DFT results

- Fe2ZnN in P6_3/mmc, hexagonal: PBE largest atomic moment 1.18 μB, magnetisation 0.00 T, size of the spin polarisation at Fermi level 0.0 %, lead of parallel spins over the best other order -37 meV per magnetic atom
- SrCaFeF6 in Imm2, orthorhombic: PBEsol+U+V d share of the valence-band top by PBEsol+U+V 88 %, mean U by linear response 6.28 eV, mean V to the ligands by linear response 1.06 eV
- LuYF6 in P-6m2, hexagonal: HSE06 calculated least direct gap 9.97 eV
- KAg2BS3 in P2/c, monoclinic, gap: HSE06, wavelength: 589, thickness: 500: r2SCAN+rVV10 calculated Kane energy of the transition across the least direct gap 0.00 eV
- trisodium thioantimonite (Na3SbS3) in R3c, rhombohedral: PBE shear modulus 9 GPa, Young's modulus 23 GPa
- (SCl2F)(AsF6) in P2_1, monoclinic: r2SCAN+D4 formation energy -1.75 eV/atom
- NdCuSb2 in P4/nmm, tetragonal: r2SCAN+rVV10 (remark: 4f moments left out) net magnetic moment 0.00 μB/atom
- CaBeSiO4 in P1, triclinic: r²SCAN density 3.04 g/cm³, energy above competing phases 13 meV/atom, cohesive energy 6.32 eV/atom
- CsMnF4 in P4/mmm, tetragonal: r2SCAN+U density 4.35 g/cm³, energy above competing phases 21 meV/atom
- B2SbAs in I-42d, tetragonal: HSE06 calculated least direct gap 1.56 eV, density 5.81 g/cm³, energy above competing phases 254 meV/atom
- PbSbO2I in Cmmm, orthorhombic: vdW-DF-cx density 7.56 g/cm³, energy above competing phases 10 meV/atom
- TlPbCuO2 in P-1: r2SCAN+rVV10 shear modulus 11 GPa, Young's modulus 28 GPa
- EuIn2 in P6_3/mmc, hexagonal: PBE density 7.38 g/cm³, cohesive energy 2.69 eV/atom, states at Fermi level 0.31 per eV per atom
- Hg4O3Br in P-1: r2SCAN+rVV10 density 9.71 g/cm³, energy above competing phases 19 meV/atom, cohesive energy 2.07 eV/atom
- Ba2EuO3 in Cmcm: r2SCAN+U, with Eu²⁺ and U = 5 eV band gap with the 4f electrons by r2SCAN+U 1.08 eV
- Tl3GaCl5 in P321, trigonal: PBE formation energy -1.04 eV/atom